Q: What does PBEsol+DMFT give for MnZrF6 (space group R-3) (on the lattice of MnVF6)?
A: The maximum dynamically screened moment of a d shell in the paramagnetic state is 4.897 μB and the maximum short-time (τ = 0) d-shell moment is 4.907 μB.

Q: What does PBEsol+DMFT give for LT-TiPtGe?
A: The maximum dynamically screened moment of a d shell in the paramagnetic state is 0.023 μB and the maximum short-time (τ = 0) d-shell moment is 1.573 μB.

Task: estimate the PBEsol+DMFT result for Ta2PtPd (space group Cmmm, orthorhombic) (+1% (001) biaxial strain).
Answer: maximum dynamically screened moment of a d shell in the paramagnetic state 0.017 μB, maximum short-time (τ = 0) d-shell moment 0.825 μB and quasiparticle mass enhancement factor m*/mb 1.008

Task: estimate the PBEsol+DMFT result for ilmenite-type LiNbO3 (space group R-3).
Answer: maximum dynamically screened moment of a d shell in the paramagnetic state 0.040 μB and maximum short-time (τ = 0) d-shell moment 1.366 μB

Q: What does PBEsol+DMFT give for VTiTaO6 (space group P42nm, tetragonal)?
A: The maximum dynamically screened moment of a d shell in the paramagnetic state is 1.937 μB and the maximum short-time (τ = 0) d-shell moment is 2.160 μB.

Q: What does PBEsol+DMFT give for ZrTiPt2Si2 (space group P-4m2) (-4.5% biaxial strain in the (001) plane)?
A: The maximum dynamically screened moment of a d shell in the paramagnetic state is 0.000 μB and the maximum short-time (τ = 0) d-shell moment is 1.567 μB.

Task: estimate the PBEsol+DMFT result for NbWSe2Te2 (space group P3m1, trigonal).
Answer: maximum dynamically screened moment of a d shell in the paramagnetic state 0.285 μB, maximum short-time (τ = 0) d-shell moment 1.736 μB and quasiparticle mass enhancement factor m*/mb 1.172

Task: estimate the PBEsol+DMFT result for NiAlH6 (space group R-3).
Answer: maximum dynamically screened moment of a d shell in the paramagnetic state 0.051 μB, maximum short-time (τ = 0) d-shell moment 0.967 μB and quasiparticle mass enhancement factor m*/mb 1.075